Simulation summary

According to r2SCAN, monoclinic CsReOF6 (No. 14) has a bulk modulus of 15 GPa.